Calculations on a freestanding (111)-oriented film of R3-phase HfO<sub>2</sub> (5 cation layers thick) (indexed on a 5.1 × 5.1 × 5.1 Å cell, 1×2 cell, with 1 × (O²⁻ added on the positive face and O²⁻ taken off on the negative face) per 88 Å² cell, faces named by its polarization as cut) with r²SCAN+rVV10 (remark: not checked against measurements; the film left that phase as it relaxed, and what it became depends on the search; rough, as the bare film leaves this phase) yield a ΔE per added surface charge pair vs. the bare slab (ΔE < 0 is favorable) of -0.999 eV.

With r²SCAN on r²SCAN+rVV10 geometries, we obtain for an unsupported (001) nanosheet comprising 6 cationic layers of orthorhombic Pca21-ZrO<sub>2</sub> (polar axis: c, biaxial strain: -1.5%, adsorbates per 26 Å² cell: 1 OH⁻ (positive face) + 1 H⁺ (negative face)) (remark: not checked against measurements; rough, as the bare film leaves this phase) a reaction energy relative to the bare film per pair of charges added to the surfaces, with uptake of H<sub>2</sub>O (negative if favorable) of -0.757 eV.

With r²SCAN on r²SCAN+rVV10 geometries, we obtain for an unsupported (111) nanosheet comprising 5 cationic layers of orthorhombic Pca21-Hf<sub>0.5</sub>Zr<sub>0.5</sub>O<sub>2</sub> (P ∥ c, alternating Hf/Zr planes, 2 H<sub>2</sub>O(ads)/45 Å² on each face) (remark: the same calculation in r2SCAN+rVV10 missed its lab check; includes the effect of the field from its faces' net charge) a mean H<sub>2</sub>O uptake energy per molecule, relative to the adsorbate-free film (negative if downhill) of -1.375 eV.